single gas-phase pair of neutral Ar and Hg atoms, head-on impact, CM-frame energies, lowest electronic state obtained
functional: scalar-relativistic MP2
remark: not checked against measurements
distance of closest approach (at 1000 eV): 0.625 Å

silicon (Si) (Fd3̄m, #227), Sb solute atom at an Si lattice site, coherent TB on (111),, defect charge 0, associated charge carrier included, high-doping limit
functional: r2SCAN (VASP)
Bader charge of Sb (on the site nearest the fault plane): -0.4 e
shortest Sb-Si distance (on the site nearest the fault plane): 2.562 Å
displacement of Sb off its site (on the site nearest the fault plane): 0.00 Å
Bader charge of Sb (far from the fault): -0.4 e
shortest Sb-Si distance (far from the fault): 2.561 Å
displacement of Sb off its site (far from the fault): 0.00 Å

polar orthorhombic Hf₀.₅Zr₀.₅O₂ (space group 29) with cation-site Er at 6.25% and compensating O vacancies on 1.56% of the O sublattice, (001) film, εxx = εyy = -2%, single SQS cell (Hf₁₅Zr₁₅Er₂O₆₃)
functional: r2SCAN+rVV10
effective coordination number of Er: 6.4
mean bond length of Er: 2.231 Å
effective coordination number of Hf: 6.7
mean bond length of Hf: 2.115 Å
effective coordination number of Zr: 6.7
mean bond length of Zr: 2.127 Å

near-interfacial oxygen vacancy in the Al₂O₃/Ge(001) system, defect 1.4 Å deep in amorphous Al₂O₃ from its interface (no. 1) with the top surface of (001)-oriented Ge, at a site with bonds to 1 Al and 1 Ge
functional: HSE
remark: one site in one model; includes a wider rearrangement of the stack; the carrier is trapped on other atoms nearby; not converged with the cell's size; a lower structure may be missing; this method missed its lab check
effective correlation energy U (charge +1): -0.66 eV